formula  space group  case  theory  remark  result
bilayer with MoTeSe on top of MoTeS  -  -  r2SCAN+rVV10  -  binding energy per unit area 17.8 meV/Å²; van der Waals gap 3.39 Å; interface dipole energy -0.0890 eV
GaSe(0001) [P6<sub>3</sub>/mmc] deposited on tetragonal TeO<sub>2</sub>(101), lattice match 2  -  -  r2SCAN+rVV10  -  work of separation per unit area 0.233 J/m2; shortest interfacial contact distance 3.30 Å; interface dipole potential -0.0379 eV
Mg(0001) on a LaOCl(001) substrate  -  -  r2SCAN+rVV10  -  interlayer distance at the interface 3.04 Å
I-42d AgGaTe2(101) on C2/m HgCdO2(100)  -  -  r2SCAN+rVV10 with HSE06 band edges  -  valence band offset E<sub>v</sub>(AgGaTe<sub>2</sub>) − E<sub>v</sub>(HgCdO<sub>2</sub>) 1.72 eV; conduction band offset E<sub>c</sub>(AgGaTe<sub>2</sub>) − E<sub>c</sub>(HgCdO<sub>2</sub>) 0.923 eV
bilayer with BN on top of CdI<sub>2</sub>  -  -  r2SCAN+rVV10  -  binding energy per unit area 12.5 meV/Å²; van der Waals gap 3.63 Å; interface dipole energy -0.0927 eV
bcc Na(110) deposited on cubic ScPdSb(110)  -  -  r2SCAN+rVV10  this method failed a lab check: work of separation  work of separation per unit area 1.14 J/m2
Ba<sub>0.5</sub>Pb<sub>0.5</sub>Zr<sub>0.5</sub>Hf<sub>0.5</sub>O<sub>3</sub>/SrHfO<sub>3</sub>, pseudomorphic on PbHfO<sub>3</sub>(001)  -  -  a dielectric-dependent hybrid+SOC  this method failed a lab check: barrier for electrons  conduction band offset E<sub>c</sub>(SrHfO<sub>3</sub>) − E<sub>c</sub>(Ba<sub>0.5</sub>Pb<sub>0.5</sub>Zr<sub>0.5</sub>Hf<sub>0.5</sub>O<sub>3</sub>) 1.24 eV
rhombohedral magnesium zirconate (MgZrO<sub>3</sub>)  No. 148  partner: Ru(0001), face: (0 1 5)  DFT-r2SCAN  -  work of adhesion at the interface with Ru(0001) calculated with the r2SCAN functional 0.84 J/m2
bcc Nb(110) deposited on monoclinic MgMoO<sub>4</sub>(110)  -  -  r2SCAN+rVV10  -  shortest interfacial contact distance 2.06 Å; interface dipole potential 0.852 eV
tetragonal Sn(110) deposited on cubic NbO(100), lattice match 2  -  -  r2SCAN+rVV10  -  work of separation per unit area 2.51 J/m2; shortest interfacial contact distance 2.78 Å; ΔΦ (Sn relative to NbO) 1.17 eV
α-Al(110) deposited on tetragonal ZnCN<sub>2</sub>(110)  -  -  r2SCAN+rVV10  this method failed a lab check: work of separation  work of separation per unit area 0.725 J/m2
I41/amd ZrSiO4(110) on Pnma Li3PO4(100)  -  -  r2SCAN+rVV10 with HSE06 band edges  -  valence band offset E<sub>v</sub>(ZrSiO<sub>4</sub>) − E<sub>v</sub>(Li<sub>3</sub>PO<sub>4</sub>) -0.654 eV; conduction band offset E<sub>c</sub>(ZrSiO<sub>4</sub>) − E<sub>c</sub>(Li<sub>3</sub>PO<sub>4</sub>) -2.13 eV